First-principles data

At the HSE06 ΔSCF on r2SCAN+rVV10 geometries level, a C atom (in C8H23OSb2Si2; bonded to 2 H, O and C) of the adsorbed product of the step O-Sb(OEt)2* + Sb(SiMe3)3 → O-Sb(OEt)(Sb(SiMe3)2)* + SiMe3(OEt) (earlier: Sb(OEt)3 binds at O-H and loses OEt as EtOH) on α-cristobalite SiO2(101) with 4.9 single silanols per nm² (coverage 0.61 per nm²) (remark: not checked against measurements; the product may have lower forms; less sure, as electrons probably drifted into a level that the hole pulls down) shows a core-level C 1s binding-energy shift (relative to C bonded to 2 H, O and C in gaseous Sb(OEt)3) of 0.05 eV.